DFT results

| formula | system | functional | remark | isotropic ²⁷Al hyperfine coupling a [MHz] | axial ²⁷Al hyperfine coupling b (A∥ = a + 2b) [MHz] |
|---|---|---|---|---|---|
| wurtzite aluminium nitride | defect pair of Hf replacing Al and the Al vacancy (Hf<sub>Al</sub>–V<sub>Al</sub>), charge 0, spin 1, about Cs symmetry, nucleus: Al with 4 N at 1.87 to 1.89 Å, 1.87 Å from the atom with the most spin, mean of 2 alike, the higher in isotropic coupling's size of 2 such | PBEsol on HSE06 geometries | the isotropic part lacks core polarization | -12.7 | 0.47 |